Simulation summary

Cs2NaTiCl6 [Fm-3m], (110) surface, 14.6 Å film by LDA (remark: doubtful: it includes the strain energy of another functional's geometry) → E_surf 0.35 J/m^2
hafnium zirconium molybdenum nitride Hf2ZrMo3N6 [P-62m, hexagonal], (10-10)-oriented surface, slab thickness = 4.4 Å by GGA-PBEsol → E_surf 2.59 J/m^2
Rh-Ni compound Rh2Ni3 [R-3m, rhombohedral], (10-11)-oriented surface, slab thickness = 4.5 Å by SevenNet-l3i5 (machine-learned potential) → E_surf 1.94 J/m^2
PdNi4 [I4/m], (110) surface, 4.0 Å film by GGA-PBEsol → E_surf 2.71 J/m^2
cesium silver rhodium fluoride Cs2AgRhF6 [Fm-3m, cubic], (110)-oriented surface, slab thickness = 9.3 Å by r²SCAN → E_surf 0.44 J/m^2
Ta-Sn compound Ta8Sn [I4/mmm, tetragonal], (110)-oriented surface, slab thickness = 20.8 Å by GGA-PBEsol → E_surf 3.05 J/m^2
BaLa3 [R-3m], (11-20) surface, 11.2 Å film by HISS+SOC (remark: doubtful: it includes the strain energy of another functional's geometry) → E_surf 0.61 J/m^2
tantalum germanide TaGe [P213, cubic], (001)-oriented surface, slab thickness = 5.1 Å by r2SCAN+SOC (remark: doubtful: it includes the strain energy of another functional's geometry) → E_surf 1.93 J/m^2
barium tin germanide BaSn2Ge2 [I4/mmm, tetragonal], (100)-oriented surface, slab thickness = 9.8 Å by r²SCAN → E_surf 0.36 J/m^2
yttrium platinum gallium germanide YPt2GaGe [P4/nmm, tetragonal], (100)-oriented surface, slab thickness = 8.3 Å by SevenNet-l3i5 (machine-learned potential) → E_surf 0.95 J/m^2
gadolinium ditelluride (GdTe2) [P4/nmm, tetragonal], (100)-oriented surface, slab thickness = 4.4 Å by HISS (remark: doubtful: it includes the strain energy of another functional's geometry) → E_surf 0.39 J/m^2
Y6AuAg5 [P2/m], (001) surface, 15.2 Å film by PET-OMat-S (machine-learned potential) → E_surf 0.85 J/m^2
Ca-Mg-Al compound Ca5Mg4Al [P4/mmm, tetragonal], (101)-oriented surface, slab thickness = 7.6 Å by LDA (remark: doubtful: it includes the strain energy of another functional's geometry) → E_surf 0.81 J/m^2
Nb-Ru-Fe compound NbRu2Fe [P4/mmm, tetragonal], (110)-oriented surface, slab thickness = 6.6 Å by LDA (VWN) (remark: doubtful: it includes the strain energy of another functional's geometry) → E_surf 2.64 J/m^2
Ca2NbN3 [C2/c], (100) surface, 9.2 Å film by LDA → E_surf 1.47 J/m^2
β-cristobalite-type GeO2 [I-42d], (110) surface, 7.2 Å film by SCAN (remark: doubtful: it includes the strain energy of another functional's geometry) → E_surf 1.63 J/m^2
strontium iridium cobalt boride SrIrCoB2 [I-4m2, tetragonal], (100)-oriented surface, slab thickness = 5.6 Å by BEEF-vdW (remark: doubtful: it includes the strain energy of another functional's geometry) → E_surf 1.90 J/m^2
Au-Ga-Sn compound Au2Ga2Sn [P63/mmc, hexagonal], (0001)-oriented surface, slab thickness = 6.4 Å by r²SCAN → E_surf 0.79 J/m^2
Zr-Pt-Ga compound Zr4PtGa [I422, tetragonal], (100)-oriented surface, slab thickness = 10.0 Å by r²SCAN → E_surf 1.99 J/m^2
Sc-Zr-Pd compound Sc4ZrPd5 [P4/mmm, tetragonal], (101)-oriented surface, slab thickness = 9.5 Å by rev-vdW-DF2 (remark: doubtful: it includes the strain energy of another functional's geometry) → E_surf 1.82 J/m^2
PtNiF2 [R-3m], (11-20) surface, 4.2 Å film by HSE (remark: doubtful: it includes the strain energy of another functional's geometry) → E_surf 0.79 J/m^2
GeSb2Se2Te2(10-11) slab [R-3m, rhombohedral], slab thickness = 10.6 Å by MACE-MPA-0 (machine-learned potential) → E_surf 0.08 J/m^2
Hf-In compound Hf3In4 [P4/mbm, tetragonal], (100)-oriented surface, slab thickness = 15.2 Å by HSE (remark: doubtful: it includes the strain energy of another functional's geometry) → E_surf 1.45 J/m^2
InGaB2As4 [P1], (010) surface, 7.4 Å film by HISS (remark: doubtful: it includes the strain energy of another functional's geometry) → E_surf 0.63 J/m^2